1. CaBaF2 (No. 166): DFT (r2SCAN) root-mean-square displacement of barium along the c axis at 298 K 0.123 angstrom, √⟨u_⊥c²⟩ of Ba at 298 K 0.101 angstrom, root-mean-square displacement of calcium along the c axis at 298 K 0.099 angstrom, √⟨u_⊥c²⟩ of Ca at 298 K 0.140 angstrom, root-mean-square displacement of fluorine along the c axis at 298 K 0.111 angstrom, √⟨u_⊥c²⟩ of F at 298 K 0.127 angstrom
2. AgGe2AsSe6 (No. 15): r²SCAN+rVV10 rms displacement of Ag along the a axis at 298 K 0.157 angstrom, Ag rms displacement from equilibrium along b, ⟨u_b²⟩^(1/2), at 298 K 0.243 angstrom, root-mean-square displacement of silver along the c axis at 298 K 0.182 angstrom, rms displacement of Ge along the a axis at 298 K 0.113 angstrom, Ge rms displacement from equilibrium along b, ⟨u_b²⟩^(1/2), at 298 K 0.124 angstrom, root-mean-square displacement of germanium along the c axis at 298 K 0.116 angstrom
3. ReNa5O6 (No. 12): DFT (r2SCAN) rms displacement of Na along the a axis at 298 K 0.133 angstrom, Na rms displacement from equilibrium along b, ⟨u_b²⟩^(1/2), at 298 K 0.100 angstrom, root-mean-square displacement of sodium along the c axis at 298 K 0.133 angstrom, rms displacement of Re along the a axis at 298 K 0.064 angstrom, Re rms displacement from equilibrium along b, ⟨u_b²⟩^(1/2), at 298 K 0.065 angstrom, root-mean-square displacement of rhenium along the c axis at 298 K 0.068 angstrom
4. Rh2O3 (Pbcn): DFT (r2SCAN) rms displacement of Rh along the a axis at 298 K 0.047 angstrom, Rh rms displacement from equilibrium along b, ⟨u_b²⟩^(1/2), at 298 K 0.046 angstrom, root-mean-square displacement of rhodium along the c axis at 298 K 0.047 angstrom, rms displacement of O along the a axis at 298 K 0.060 angstrom, O rms displacement from equilibrium along b, ⟨u_b²⟩^(1/2), at 298 K 0.059 angstrom, root-mean-square displacement of oxygen along the c axis at 298 K 0.060 angstrom
5. dehydroxylated pyrophyllite (Al2Si4O11) (P-1): r²SCAN+rVV10 rms displacement of Al along the a axis at 298 K 0.073 angstrom, Al rms displacement from equilibrium along b, ⟨u_b²⟩^(1/2), at 298 K 0.070 angstrom, root-mean-square displacement of aluminum along the c axis at 298 K 0.079 angstrom, rms displacement of Si along the a axis at 298 K 0.073 angstrom, Si rms displacement from equilibrium along b, ⟨u_b²⟩^(1/2), at 298 K 0.070 angstrom, root-mean-square displacement of silicon along the c axis at 298 K 0.074 angstrom
6. K2CuSO4Cl2 (No. 62): DFT (r2SCAN) rms displacement of S along the a axis at 298 K 0.118 angstrom, S rms displacement from equilibrium along b, ⟨u_b²⟩^(1/2), at 298 K 0.132 angstrom, root-mean-square displacement of sulfur along the c axis at 298 K 0.124 angstrom, rms displacement of Cl along the a axis at 298 K 0.142 angstrom, Cl rms displacement from equilibrium along b, ⟨u_b²⟩^(1/2), at 298 K 0.176 angstrom, root-mean-square displacement of chlorine along the c axis at 298 K 0.141 angstrom
7. ZnMg2BN3 (No. 194): DFT (r2SCAN) root-mean-square displacement of nitrogen along the c axis at 298 K 0.077 angstrom, √⟨u_⊥c²⟩ of N at 298 K 0.085 angstrom
8. CrInF4 (No. 15): r²SCAN+U rms displacement of F along the a axis at 298 K 0.123 angstrom, F rms displacement from equilibrium along b, ⟨u_b²⟩^(1/2), at 298 K 0.116 angstrom, root-mean-square displacement of fluorine along the c axis at 298 K 0.118 angstrom
9. Hf2TiPt4Sb4 (I-42m): DFT (r2SCAN) root-mean-square displacement of antimony along the c axis at 298 K 0.071 angstrom, √⟨u_⊥c²⟩ of Sb at 298 K 0.071 angstrom
10. double perovskite TiMgLa2O6: DFT (r2SCAN) rms displacement of La along the a axis at 298 K 0.073 angstrom, La rms displacement from equilibrium along b, ⟨u_b²⟩^(1/2), at 298 K 0.077 angstrom, root-mean-square displacement of lanthanum along the c axis at 298 K 0.073 angstrom, rms displacement of Mg along the a axis at 298 K 0.066 angstrom, Mg rms displacement from equilibrium along b, ⟨u_b²⟩^(1/2), at 298 K 0.066 angstrom, root-mean-square displacement of magnesium along the c axis at 298 K 0.067 angstrom
11. AgGaTeSe (Cc): r²SCAN+rVV10 rms displacement of Te along the a axis at 298 K 0.122 angstrom, Te rms displacement from equilibrium along b, ⟨u_b²⟩^(1/2), at 298 K 0.125 angstrom, root-mean-square displacement of tellurium along the c axis at 298 K 0.145 angstrom, rms displacement of Se along the a axis at 298 K 0.124 angstrom, Se rms displacement from equilibrium along b, ⟨u_b²⟩^(1/2), at 298 K 0.126 angstrom, root-mean-square displacement of selenium along the c axis at 298 K 0.119 angstrom
12. Hf2NbC3 (P-3m1): DFT (r2SCAN) root-mean-square displacement of hafnium along the c axis at 298 K 0.049 angstrom, √⟨u_⊥c²⟩ of Hf at 298 K 0.047 angstrom, root-mean-square displacement of niobium along the c axis at 298 K 0.049 angstrom, √⟨u_⊥c²⟩ of Nb at 298 K 0.057 angstrom, root-mean-square displacement of carbon along the c axis at 298 K 0.058 angstrom, √⟨u_⊥c²⟩ of C at 298 K 0.058 angstrom
13. Mg6MnVO8 (P4/mmm): r²SCAN+U root-mean-square displacement of magnesium along the c axis at 298 K 0.065 angstrom, √⟨u_⊥c²⟩ of Mg at 298 K 0.067 angstrom, root-mean-square displacement of manganese along the c axis at 298 K 0.067 angstrom, √⟨u_⊥c²⟩ of Mn at 298 K 0.063 angstrom, root-mean-square displacement of vanadium along the c axis at 298 K 0.056 angstrom, √⟨u_⊥c²⟩ of V at 298 K 0.055 angstrom
14. MnBaLiO3 (No. 63): r²SCAN+U rms displacement of Mn along the a axis at 298 K 0.067 angstrom, Mn rms displacement from equilibrium along b, ⟨u_b²⟩^(1/2), at 298 K 0.074 angstrom, root-mean-square displacement of manganese along the c axis at 298 K 0.070 angstrom, rms displacement of O along the a axis at 298 K 0.085 angstrom, O rms displacement from equilibrium along b, ⟨u_b²⟩^(1/2), at 298 K 0.126 angstrom, root-mean-square displacement of oxygen along the c axis at 298 K 0.091 angstrom
15. orthorhombic CuGeO3: r²SCAN+rVV10 rms displacement of Cu along the a axis at 298 K 0.111 angstrom, Cu rms displacement from equilibrium along b, ⟨u_b²⟩^(1/2), at 298 K 0.067 angstrom, root-mean-square displacement of copper along the c axis at 298 K 0.097 angstrom, rms displacement of Ge along the a axis at 298 K 0.096 angstrom, Ge rms displacement from equilibrium along b, ⟨u_b²⟩^(1/2), at 298 K 0.059 angstrom, root-mean-square displacement of germanium along the c axis at 298 K 0.075 angstrom
16. BaNa4Cl6 (No. 63): r²SCAN+rVV10 rms displacement of Cl along the a axis at 298 K 0.131 angstrom, Cl rms displacement from equilibrium along b, ⟨u_b²⟩^(1/2), at 298 K 0.137 angstrom, root-mean-square displacement of chlorine along the c axis at 298 K 0.132 angstrom
17. AcNaS2 (No. 141): r²SCAN+rVV10 root-mean-square displacement of sodium along the c axis at 298 K 0.206 angstrom, √⟨u_⊥c²⟩ of Na at 298 K 0.135 angstrom, root-mean-square displacement of actinium along the c axis at 298 K 0.098 angstrom, √⟨u_⊥c²⟩ of Ac at 298 K 0.087 angstrom, root-mean-square displacement of sulfur along the c axis at 298 K 0.113 angstrom, √⟨u_⊥c²⟩ of S at 298 K 0.107 angstrom
18. SrFe2P4O14 (No. 2): r²SCAN+U rms displacement of P along the a axis at 298 K 0.071 angstrom, P rms displacement from equilibrium along b, ⟨u_b²⟩^(1/2), at 298 K 0.070 angstrom, root-mean-square displacement of phosphorus along the c axis at 298 K 0.075 angstrom, rms displacement of O along the a axis at 298 K 0.096 angstrom, O rms displacement from equilibrium along b, ⟨u_b²⟩^(1/2), at 298 K 0.098 angstrom, root-mean-square displacement of oxygen along the c axis at 298 K 0.097 angstrom
19. In3O2F5 (No. 62): DFT (r2SCAN) rms displacement of F along the a axis at 298 K 0.098 angstrom, F rms displacement from equilibrium along b, ⟨u_b²⟩^(1/2), at 298 K 0.099 angstrom, root-mean-square displacement of fluorine along the c axis at 298 K 0.095 angstrom
20. K4CdBr6 (R-3c): r²SCAN+rVV10 root-mean-square displacement of potassium along the c axis at 298 K 0.165 angstrom, √⟨u_⊥c²⟩ of K at 298 K 0.177 angstrom, root-mean-square displacement of cadmium along the c axis at 298 K 0.128 angstrom, √⟨u_⊥c²⟩ of Cd at 298 K 0.134 angstrom, root-mean-square displacement of bromine along the c axis at 298 K 0.151 angstrom, √⟨u_⊥c²⟩ of Br at 298 K 0.156 angstrom
21. NiCrO5P (No. 15): r²SCAN+U rms displacement of Ni along the a axis at 298 K 0.062 angstrom, Ni rms displacement from equilibrium along b, ⟨u_b²⟩^(1/2), at 298 K 0.062 angstrom, root-mean-square displacement of nickel along the c axis at 298 K 0.069 angstrom, rms displacement of Cr along the a axis at 298 K 0.053 angstrom, Cr rms displacement from equilibrium along b, ⟨u_b²⟩^(1/2), at 298 K 0.054 angstrom, root-mean-square displacement of chromium along the c axis at 298 K 0.057 angstrom
22. Zn2Na2O3 (No. 96): DFT (r2SCAN) root-mean-square displacement of sodium along the c axis at 298 K 0.116 angstrom, √⟨u_⊥c²⟩ of Na at 298 K 0.117 angstrom, root-mean-square displacement of zinc along the c axis at 298 K 0.089 angstrom, √⟨u_⊥c²⟩ of Zn at 298 K 0.089 angstrom, root-mean-square displacement of oxygen along the c axis at 298 K 0.097 angstrom, √⟨u_⊥c²⟩ of O at 298 K 0.100 angstrom
23. PbCrO4B (No. 62): r²SCAN+U rms displacement of B along the a axis at 298 K 0.081 angstrom, B rms displacement from equilibrium along b, ⟨u_b²⟩^(1/2), at 298 K 0.066 angstrom, root-mean-square displacement of boron along the c axis at 298 K 0.075 angstrom, rms displacement of O along the a axis at 298 K 0.096 angstrom, O rms displacement from equilibrium along b, ⟨u_b²⟩^(1/2), at 298 K 0.068 angstrom, root-mean-square displacement of oxygen along the c axis at 298 K 0.084 angstrom
24. Li2SrTa2O7 (Cmcm): DFT (r2SCAN) rms displacement of Li along the a axis at 298 K 0.132 angstrom, Li rms displacement from equilibrium along b, ⟨u_b²⟩^(1/2), at 298 K 0.118 angstrom, root-mean-square displacement of lithium along the c axis at 298 K 0.112 angstrom, rms displacement of Sr along the a axis at 298 K 0.086 angstrom, Sr rms displacement from equilibrium along b, ⟨u_b²⟩^(1/2), at 298 K 0.076 angstrom, root-mean-square displacement of strontium along the c axis at 298 K 0.081 angstrom
25. LiAg3Ir2O6 (C2/m): DFT (r2SCAN) rms displacement of Ir along the a axis at 298 K 0.081 angstrom, Ir rms displacement from equilibrium along b, ⟨u_b²⟩^(1/2), at 298 K 0.084 angstrom, root-mean-square displacement of iridium along the c axis at 298 K 0.075 angstrom, rms displacement of O along the a axis at 298 K 0.105 angstrom, O rms displacement from equilibrium along b, ⟨u_b²⟩^(1/2), at 298 K 0.105 angstrom, root-mean-square displacement of oxygen along the c axis at 298 K 0.091 angstrom
26. CaCrF5 (C2/c): r²SCAN+U rms displacement of Ca along the a axis at 298 K 0.080 angstrom, Ca rms displacement from equilibrium along b, ⟨u_b²⟩^(1/2), at 298 K 0.086 angstrom, root-mean-square displacement of calcium along the c axis at 298 K 0.088 angstrom, rms displacement of Cr along the a axis at 298 K 0.074 angstrom, Cr rms displacement from equilibrium along b, ⟨u_b²⟩^(1/2), at 298 K 0.076 angstrom, root-mean-square displacement of chromium along the c axis at 298 K 0.071 angstrom
27. In2GeS (No. 122): r²SCAN+rVV10 root-mean-square displacement of indium along the c axis at 298 K 0.122 angstrom, √⟨u_⊥c²⟩ of In at 298 K 0.124 angstrom, root-mean-square displacement of germanium along the c axis at 298 K 0.117 angstrom, √⟨u_⊥c²⟩ of Ge at 298 K 0.120 angstrom, root-mean-square displacement of sulfur along the c axis at 298 K 0.108 angstrom, √⟨u_⊥c²⟩ of S at 298 K 0.110 angstrom
28. Cr3B4 (No. 71): DFT (r2SCAN) rms displacement of Cr along the a axis at 298 K 0.053 angstrom, Cr rms displacement from equilibrium along b, ⟨u_b²⟩^(1/2), at 298 K 0.059 angstrom, root-mean-square displacement of chromium along the c axis at 298 K 0.049 angstrom, rms displacement of B along the a axis at 298 K 0.056 angstrom, B rms displacement from equilibrium along b, ⟨u_b²⟩^(1/2), at 298 K 0.067 angstrom, root-mean-square displacement of boron along the c axis at 298 K 0.060 angstrom
29. SnZn2GeAs4 (No. 82): DFT (r2SCAN) root-mean-square displacement of zinc along the c axis at 298 K 0.109 angstrom, √⟨u_⊥c²⟩ of Zn at 298 K 0.109 angstrom, root-mean-square displacement of tin along the c axis at 298 K 0.092 angstrom, √⟨u_⊥c²⟩ of Sn at 298 K 0.095 angstrom, root-mean-square displacement of germanium along the c axis at 298 K 0.088 angstrom, √⟨u_⊥c²⟩ of Ge at 298 K 0.091 angstrom
30. Na2Ti2As2O (I4/mmm): DFT (r2SCAN) root-mean-square displacement of oxygen along the c axis at 298 K 0.127 angstrom, √⟨u_⊥c²⟩ of O at 298 K 0.068 angstrom
31. MoBa2O3F4 (No. 9): DFT (r2SCAN) rms displacement of Ba along the a axis at 298 K 0.096 angstrom, Ba rms displacement from equilibrium along b, ⟨u_b²⟩^(1/2), at 298 K 0.098 angstrom, root-mean-square displacement of barium along the c axis at 298 K 0.098 angstrom, rms displacement of Mo along the a axis at 298 K 0.082 angstrom, Mo rms displacement from equilibrium along b, ⟨u_b²⟩^(1/2), at 298 K 0.079 angstrom, root-mean-square displacement of molybdenum along the c axis at 298 K 0.075 angstrom
32. HgCu2O4 (No. 141): DFT (r2SCAN) root-mean-square displacement of copper along the c axis at 298 K 0.120 angstrom, √⟨u_⊥c²⟩ of Cu at 298 K 0.095 angstrom, root-mean-square displacement of mercury along the c axis at 298 K 0.103 angstrom, √⟨u_⊥c²⟩ of Hg at 298 K 0.165 angstrom, root-mean-square displacement of oxygen along the c axis at 298 K 0.129 angstrom, √⟨u_⊥c²⟩ of O at 298 K 0.104 angstrom